NaCl-type MgSe was studied in hybrid DFT (HSE06), where its calculated E_gap equals 2.7 eV. Experimentally, MgSe (zinc blende, F-43m) has a band gap of 4.05 eV (300 K).

tetragonal AgCuSn2 [P4/mmm, no. 123] was studied in WC, where its lowest optical-branch frequency at the BZ center (negative for an imaginary mode) equals 42.72 cm^-1.

Within DFT (PBEsol), monoclinic Li2CaThTe4 [P2/m, no. 10] is found to have a bulk modulus of 33 GPa.

Within DFT (PBEsol), cubic MgTiRhAl [F-43m, no. 216] is found to have a low-frequency dielectric constant of 42.

tetragonal Rb2CdBr4 [I4/mmm, no. 139] was studied in hybrid DFT (HSE06), where its conduction-band effective mass equals 0.42 m0.

rhombohedral PtSn3S8 [R-3m, no. 166] was studied in DFT (r2SCAN), where its ρ equals 4.862 g/cm³, its average nearest-neighbor distance equals 2.474 Å, its lattice constant a equals 7.358 Å, its c equals 17.65 Å and its average distance from the Pt site to its 6 nearest neighbors equals 2.403 Å.

monoclinic Cu2Ga4As2Se3S [C2, no. 5] was studied in PET-MAD-S 1.6 (machine-learned potential), where its Voigt–Reuss–Hill shear modulus equals 33.28 GPa, its VRH Young's modulus equals 85.27 GPa, its max. Γ phonon freq. (computed cell) equals 302.5 cm^-1, its E_mix (ref. CuGa2AsSe2 and CuGa2AsS2, both I-4m2) equals 0.252 meV per atom, its ν_H equals 0.281 and its polycrystalline P-wave velocity equals 4.558 km s⁻¹.

chalcopyrite CuGaSe2 [I-42d, no. 122] ((110)-plane biaxial strain: +2.25%, cell clamped out of plane) was studied in DFT (r2SCAN), where its lowest optical-branch frequency at the BZ center (negative for an imaginary mode) equals 66.55 cm^-1.

tetragonal AuCuGa4 [P4/mmm, no. 123] was studied in DFT (r2SCAN), where its atomic volume equals 17 Å^3/atom.

orthorhombic AgAl7 [Cmmm, no. 65] was studied in PET-MAD-S 1.6 (machine-learned potential), where its formation energy per atom equals 0.0 eV atom⁻¹.

Within HSE12s, trigonal ScGe2InSe5 [P3m1, no. 156] is found to have a near-Fermi-level density of states (DOS, window half-width ≈ 0.2 eV) of 0.255 states/eV per atom.

CaTiV2O8 [I-4m2] (on the lattice of CaZrV2O8) was studied in DD-r2SCANH+SOC, where its calculated E_gap equals 3.4 eV.

tetragonal TiRuCu [I4mm, no. 107] was studied in r2SCAN-L, where its atomic volume equals 14 Å^3/atom.

Within PET-OMat-S (machine-learned potential), orthorhombic SrNi2Si [Pmmn, no. 59] is found to have a formation energy per atom of -0.5 eV atom⁻¹.

Within hybrid DFT (HSE06), rhombohedral In5As2Sb3 [R3m, no. 160] is found to have a calculated E_gap of 0.0 eV. Measurements on InAs0.4Sb0.6 (alloy, F-43m) find an optical gap of 0.1 eV (298 K, approximate composition of gap minimum; may be raised by Moss-Burstein shift, optical absorption).

Within BLYP, Na3HgF6 [R3] (at 8 GPa) (remark: doubtful: the average over energy may be far from the value at the Fermi level itself, and can even change the other way) is found to have a near-Fermi-level density of states (DOS, window half-width ≈ 0.2 eV) of 0.994 states/eV per atom.